Simulation summary

PBE gives a (110) surface slab of AuCu (approximately 10 Å thick, with Ti on the outermost Au sites) (remark: doubtful) an out-of-plane distance between the outermost atoms of 8.068 Å.
PBEsol predicts that a neutral tellurium antisite on the gallium site (site 2 of 3) in a sheet of GaTe (supercell of 36 atoms) has an out-of-plane distance between the outermost atoms of 5.708 Å, an average outward displacement of the defect's nearest neighbors of 0.355 Å and a maximum atomic displacement in the host lattice of 0.827 Å.
LDA predicts that chlorine at the sulfur position (site 3 of 3) in a sheet of Hf<sub>3</sub>S<sub>3</sub>Se<sub>5</sub>Ta (11.1% Cl doping) (remark: doubtful: the cells may differ in a second way, such as a distortion that only some of them made, so their differences needn't come from the stated change) has an out-of-plane distance between the outermost atoms of 3.398 Å.
PBE predicts that a neutral tellurium-site vacancy (next to 1 Hf and 2 Zr) in a sheet of ordered Hf<sub>0.5</sub>Zr<sub>0.5</sub>STe (supercell of 36 atoms) has an out-of-plane distance between the outermost atoms of 3.452 Å, an average outward displacement of the defect's nearest neighbors of 0.341 Å and a maximum atomic displacement in the host lattice of 0.354 Å.
PBEsol predicts that a neutral gallium antisite on the selenium site in a sheet of GaSe (supercell of 36 atoms) has an out-of-plane distance between the outermost atoms of 4.914 Å, an average outward displacement of the defect's nearest neighbors of 0.187 Å and a maximum atomic displacement in the host lattice of 0.216 Å.
PBEsol gives a neutral zirconium-site vacancy in a sheet of HfS<sub>6</sub>Zr<sub>2</sub> (supercell of 27 atoms) an out-of-plane distance between the outermost atoms of 3.061 Å, an average outward displacement of the defect's nearest neighbors of -0.327 Å and a maximum atomic displacement in the host lattice of 1.943 Å.
PBE gives a neutral indium-site vacancy in a sheet of BiInSe<sub>3</sub> (supercell of 20 atoms) an out-of-plane distance between the outermost atoms of 6.910 Å, an average outward displacement of the defect's nearest neighbors of 0.082 Å and a maximum atomic displacement in the host lattice of 0.386 Å.
r2SCAN predicts that Sb substituting for S in a sheet of GeS (25% Sb) has an out-of-plane distance between the outermost atoms of 3.110 Å, an average distance from the impurity site to the 3 nearest atoms of 2.854 Å and a relative change in area per atom of -3.844 %.